monoclinic PbBiO(AsO4) (C2/m), (11-1)-oriented surface, Pb termination above O, from the bulk band edges; r2SCAN; electron affinity 2.16 eV
(010)-oriented monoclinic As4Se2S3 surface (C2/c), S termination above Se2S2, from the bulk band edges; r2SCAN+rVV10; electron affinity 4.26 eV
Pb4ZrTi3O12 (I4mm), (110) surface, ending in half a plane of O over Pb2ZrTiO2, from the bulk band edges; r2SCAN; electron affinity 3.01 eV
Cs2Li3I5 (C2/m), (001) surface, ending in half a plane of I over I and Li, from the bulk band edges; HSE06; electron affinity 2.44 eV
(100)-oriented cubic Mg6TiO8 surface (Fm-3m), Mg2TiO4 termination above O, from the bulk band edges; HSE06; electron affinity 1.29 eV
(1-11)-oriented triclinic CdC12N2H10Br2 surface (P-1), 2 H termination above CdC12N2H6Br2, from the bulk band edges; HSE06; electron affinity 3.63 eV
(010)-oriented orthorhombic perovskite KNbO3 surface, a half-occupied layer of O termination above KNbO, from the bulk band edges; HSE06; electron affinity 4.12 eV
Dy4B4O11F2 (C2/c), (20-1) surface, ending in BOF over O, from the bulk band edges; r2SCAN (remark: 4f levels left out); electron affinity 1.47 eV
(21-30)-oriented β-CuI surface (P63mc), CuI termination above CuI, from the bulk band edges; HSE06; electron affinity 3.01 eV; vs measured: CuI (F-43m): electron affinity = 2.1 eV
CaCuAs (P63/mmc), (10-11) surface, ending in half a plane of Ca over Cu, from the bulk band edges; r2SCAN; electron affinity 2.19 eV
(001)-oriented tetragonal Be4Te3Se surface (P-4m2), a half-occupied layer of Be termination above Te, Be and Se, from the bulk band edges; r2SCAN; electron affinity 2.88 eV
(20-1)-oriented monoclinic Ag2Al2Te3Se surface (C2), Ag termination above Se, from the bulk band edges; HSE06; electron affinity 3.63 eV
Ca3ZnO4 (P4/mmm), (210) surface, ending in Ca2O2 over CaZnO2, from the bulk band edges; r2SCAN; electron affinity 0.56 eV
(001)-oriented tetragonal Ba3Hf2O7 surface (I4/mmm), O termination above Ba, from the bulk band edges; HSE06; electron affinity -0.54 eV
HoNbO4 (C2/c), (110) surface, ending in HoO over O, from the bulk band edges; HSE06 (remark: 4f levels left out); electron affinity 1.19 eV
MgV3O7 (Pnma), (110) surface, ending in O over V and 2 O, from the bulk band edges; HSE06; electron affinity 3.39 eV
(010)-oriented orthorhombic La3BiSe6 surface (Cmc21), Bi termination above 3 Se and 3 La, from the bulk band edges; r2SCAN+rVV10; electron affinity 4.27 eV
Ge4Se3S (P-1), (-112) surface, ending in 2 Se over Se, from the bulk band edges; HSE06; electron affinity 3.99 eV
(100)-oriented orthorhombic Zr(SO4)2 surface (Pnma), O (out of 3 O) termination above O, O, a half-occupied layer of S, 2 O (out of 3 O) and S, from the bulk band edges; HSE06; electron affinity 5.29 eV
CdBeO2 (I-42d), (102) surface, ending in O over Cd2Be2O2, from the bulk band edges; r2SCAN; electron affinity 4.43 eV
(110)-oriented orthorhombic HgCd2S3 surface (Cmc21), HgCdS2 termination above Cd2S2, from the bulk band edges; r2SCAN+rVV10; electron affinity 5.04 eV
CaCu2S2 (P-3m1), (0001) surface, ending in Cu over S, from the bulk band edges; r2SCAN; electron affinity 3.07 eV
HfSi2O6 (C2/c), (110) surface, ending in O over HfO, from the bulk band edges; HSE06; electron affinity 0.81 eV
(110)-oriented orthorhombic Ru2Ge3 surface (Pbcn), Ge termination above Ge and 2 Ru, from the bulk band edges; HSE06; electron affinity 3.53 eV